triclinic MoOICl3 (No. 1) | rev-vdW-DF2 | mean nearest-neighbor distance d_NN(I): 2.693 Å
orthorhombic Cs2Pb2I3Br3 (No. 26) | hybrid DFT (HSE06) | mean nearest-neighbor distance d_NN(I): 3.203 Å